Computed values

Formula & Space group & System & Functional & Result \\
\hline
rhombohedral KAlSbH & R3m & +2% biaxial (0001) strain at constant perpendicular cell length & WC & energy relative to the unstrained structure 5.448 meV atom⁻¹; ⟨σ$_{∥}$⟩ (tension positive) 1.631 GPa \\
cubic Ba$_{2}$GaNbO$_{6}$ & Fm$\bar{3}$m & +1.5% (111) biaxial strain & optB88-vdW & energy relative to the unstrained structure 6.250 meV atom⁻¹; ⟨σ$_{∥}$⟩ (tension positive) 4.802 GPa \\
chalcopyrite-type zinc tin phosphide & - & under uniaxial strain of +3% in the [110] direction & PBEsol & energy relative to the unstrained structure 6.399 meV atom⁻¹; stress along the uniaxial loading direction (positive for tension) 3.027 GPa \\
monoclinic CsI$_{2}$ & C2/m & +1% (100) biaxial strain & PET-OMAD-S (machine-learned potential) & energy relative to the unstrained structure 0.427 meV atom⁻¹; ⟨σ$_{∥}$⟩ (tension positive) 0.129 GPa \\
orthorhombic CaPd$_{2}$AsP$_{3}$ & Imm2 & -1.2% (001) biaxial strain & r2SCAN & energy relative to the unstrained structure 3.786 meV atom⁻¹; ⟨σ$_{∥}$⟩ (tension positive) -2.606 GPa \\
trigonal Mg$_{2}$SeTe & P3m1 & -1% (0001) biaxial strain & PBEsol & energy relative to the unstrained structure 1.233 meV atom⁻¹; ⟨σ$_{∥}$⟩ (tension positive) -0.665 GPa \\
wurtzite GaN & P63mc & +1% biaxial strain in the (10-10) plane & GFN1-xTB (tight binding) & energy relative to the unstrained structure 1.584 meV atom⁻¹; ⟨σ$_{∥}$⟩ (tension positive) 1.937 GPa \\
zircon-type lutetium phosphate & - & under uniaxial strain of -3% in the [001] direction & PET-OMat-S (machine-learned potential) & energy relative to the unstrained structure 10.61 meV atom⁻¹; stress along the uniaxial loading direction (positive for tension) -10.08 GPa \\